First-principles data

diamond cubic Si (Fd-3m, no. 227), substitutional gallium atom complexed with a carbon interstitial, charge 0, spin 1/2, about C2v symmetry, nucleus: Si with 1 Ga at 2.32 Å and 3 Si at 2.33 to 2.34 Å, 3.51 Å from the atom with the most spin, mean of 2 alike; HSE06 (remark: the isotropic part lacks core polarization); isotropic part of the ²⁹Si hyperfine tensor -39.6 MHz; axial component b of the ²⁹Si hyperfine tensor (A∥ = a + 2b) -4.78 MHz
4H-SiC (P6_3mc, no. 186), antisite silicon on the carbon sublattice, 4H polytype, charge +1, spin 1/2, on the quasi-cubic site of C, about C1 symmetry, nucleus: Si with 4 C at 1.88 to 1.90 Å, 4.78 Å from the atom with the most spin; r²SCAN on HSE06 geometries (remark: rough, as it's sensitive to the k-mesh; the isotropic part lacks core polarization); isotropic part of the ²⁹Si hyperfine tensor 6.59 MHz; axial component b of the ²⁹Si hyperfine tensor (A∥ = a + 2b) -3.42 MHz
β-Si3N4 (P6_3/m, no. 176), oxygen substituting for nitrogen complexed with the nitrogen vacancy, charge -1, spin 1/2, on the N site with 3 Si at a mean 1.73 Å and the N site with 3 Si at a mean 1.74 Å, about Cs symmetry, nucleus: Si with 4 N at 1.72 to 1.75 Å, 3.14 Å from the atom with the most spin, mean of 2 alike; PBEsol on HSE06 geometries (remark: the isotropic part lacks core polarization); isotropic part of the ²⁹Si hyperfine tensor -14.8 MHz; axial component b of the ²⁹Si hyperfine tensor (A∥ = a + 2b) -0.98 MHz